Simulation summary

amorphous In-Zn oxide (In:Zn = 5:1), O atom (neighbours In at 2.17 Å (which has 4 O), In at 2.18 Å (5 O), In at 2.19 Å (6 O), In at 2.33 Å (6 O); 3.61 Å from the defect) at an O vacancy holding two H (charge 0; as two H on metals; the missing O was bonded to 2 In and 1 Zn; nearest metals Zn at 1.9 Å, In at 2.2 Å, In at 2.4 Å, Zn at 3.2 Å and In at 3.4 Å) by LAK on r2SCAN geometries (remark: such values missed their lab check; a learned potential made the glass; the structure isn't a minimum in HSE06) → ¹⁷O NMR quadrupolar coupling parameter C_Q 2.13 MHz, electric field gradient asymmetry parameter 0.70
zinc monoxide, lead substituting for zinc, direction-averaged, at a neutral defect density of 1e20 cm^-3 by r2SCAN + T-matrix and Boltzmann transport (remark: this method missed its lab check) → κph at T = 200 K 34.0 W/(m·K), κph at T = 400 K 19.7 W/(m·K), κph at T = 600 K 13.5 W/(m·K)
otherwise H-saturated Si(110), reaction SbH3(g) → SbH2* + H* (dissociative adsorption) at two top atoms that face each other across a trough (bare Si and bare Si), slab model with a 1.25 nm² lateral cell by HSE06-D3(BJ)//r2SCAN+rVV10 (remark: not checked against measurements) → reaction energy with the separated reactants as the zero of energy, to the product -2.91 eV
bare MgO(100), C atom (bonded to 2 F and C) of intact adsorbed hexafluorobutadiene, coverage 0.71 per nm² by r2SCAN ΔSCF on r2SCAN+rVV10 geometries (remark: not checked against measurements; at best metastable, as a reacted form is lower) → initial-state C 1s binding energy shift with respect to C bound to 2 F and another C in gaseous C4F6 -1.30 eV
non-crystalline In–Ga–Zn oxide with [In]:[Ga]:[Zn] = 5:1:3, O atom (bonded to 3 In; 3.57 Å from the defect) at an O vacancy holding one H (charge -1; as H on metal; the missing O was bonded to 3 In and 1 Zn; nearest metals In at 1.6 Å, In at 2.0 Å, Zn at 2.1 Å, In at 2.7 Å and In at 3.4 Å) by r2SCAN meta-GGA (remark: such values missed their lab check; a learned potential made the glass; it may ionize in a larger cell; metals trap two of the electrons, and in HSE06 such forms are almost never as stable as charge +1) → ¹⁷O NMR quadrupolar coupling parameter C_Q 4.36 MHz, electric field gradient asymmetry parameter 0.30
cubic wolfram in #229, randomly placed Ar atoms on W sites, mean over directions with stationary atoms, 3.0 defects for every 100 sites of the host lattice by r2SCAN + Kubo-Greenwood on PBEsol geometries (remark: spin-orbit coupling, which is left out, would probably raise it) → residual (zero-temperature) resistivity 41.5 uOhm cm, ρ_res/c (c = defect concentration) 14 μΩ cm per % of sites
hexagonal tantalum(III) nitride in #187, vacancy-assisted antimony migration, substitutional on the N site, paired with a N vacancy, chemical potentials limited by the elemental phases or spontaneous vacancy formation, competing compounds neglected by r2SCAN meta-GGA (remark: this method missed its lab check; a structure wasn't relaxed in its final electronic state; diffusion in real samples may be far faster) → Ta-rich activation energy for diffusion via equilibrium vacancies 6.69 eV, N-rich activation energy for diffusion via equilibrium vacancies 9.34 eV
monoclinic HfO2 in P21/c, N on O's site next to interstitial Cu, charge +1, spin 1/2, on the O site with 3 Hf at a mean 2.08 Å, about C1 symmetry, nucleus: N with 1 Cu at 1.90 Å and 3 Hf at 2.09 to 2.14 Å, part of the defect, 1.9 Å from the atom with the most spin by HSE06 hybrid DFT → ¹⁴N HFC principal value Aii (lowest in magnitude) 2.18 MHz, nitrogen-14 hyperfine interaction tensor eigenvalue with the middle absolute value 2.29 MHz, ¹⁴N hyperfine A-tensor eigenvalue with the largest absolute value 23.2 MHz, core contribution to A_iso(¹⁴N) -6.57 MHz
tetragonal Al3 Hf1 in #139, free-standing 0.47 nm thick (112) film, D0_22, 2 atomic layers thick, T = 300 K, transport along [1-10] by r2SCAN meta-GGA (remark: not checked against measurements) → ballistic-limit G/W (chemical potential shift Δμ = -0.2 eV) 3.28 G₀/nm, ballistic-limit G/W (chemical potential shift Δμ = -0.1 eV) 2.40 G₀/nm, ballistic-limit G/W (chemical potential shift Δμ = +0.1 eV) 2.44 G₀/nm, ballistic-limit G/W (chemical potential shift Δμ = +0.2 eV) 2.52 G₀/nm
α-quartz SiO2(10-10) with 7.6 vicinal silanols per nm², etch step (*O)3SiF + H2O(g) → (*O)2SiF(OH) + *OH (H2O breaking the Si-O back bond), 1.31 nm² cell by HSE06-D3(BJ)//r2SCAN+rVV10 with a ωB97M-V cluster correction (remark: r2SCAN+rVV10 missed its lab check on barriers) → E(TS) − E(adsorbed reactants) 1.71 eV, transition state energy ETS referenced to the free reactants 0.95 eV, Ea,rev 1.16 eV
CuAu-I ordered InGaAs2, platinum substituting for gallium, ordered alloy, lowest-energy configuration for each charge state by HSE06 hybrid DFT (remark: not checked against measurements) → V_rel (q = 0) -3.3 Å^3, formation energy sensitivity to equibiaxial tensile strain in the (001) plane for the defect with charge 0, ∂E_form/∂ε -82 meV/%, minimum strain derivative of the defect formation energy over orientations, uniaxial tension along [100] of the tetragonal cell, charge state 0 -73 meV/%, max ∂E_form/∂ε for uniaxial stress along tetragonal [100], tension positive, maximum taken over orientations, charge state q = 0 -7 meV/%
rutile TiO2, clean (110) surface, ordered monolayer of the carboxylic acid C3H6O2 (R-COOH → RCOO* + H*, R = ethyl, H* on a surface anion), 5.23 × 10¹⁴ molecules/cm², 2 per cell by optB88-vdW on rev-vdW-DF2 geometries (remark: not checked against measurements; sensitive to the slab's thickness; not every molecule is bonded to the surface; protons moved, so the layer isn't quite the equation's product) → grafting energy per molecule from the vapour onto the ungrafted surface (favourable when negative) -1.63 eV